First-principles data

1. (2×1) reconstruction of clean Si(001), band of the Ge-H stretch of GeH bonded to Ge and two Si (one mode per cell) at the reacting site after the step SiH2Cl2(g) → SiHCl2* + H* (at the two atoms of one dimer (bare Ge and bare Ge)), supercell cross-section 2.4 nm²: r2SCAN+rVV10 (remark: the product may have lower forms) average length of the bonds undergoing the stretching vibration 1.537 Å, longitudinal interatomic force constant (Cartesian IFC) of the bond 15.3 eV/Å²
2. β-Si3N4(0001) with 6.0 NH2 and 6.0 NH per nm², band of the free N-H stretch of hydrogen-bonded NH2 bonded to Hf and Si (one mode per cell) at the reacting site after the step N-H* + Hf(OMe)4 → N-Hf(OMe)3* + MeOH, 1.5 nm² cell: GGA-PBEsol (remark: the product may have lower forms) average length of the bonds undergoing the stretching vibration 1.027 Å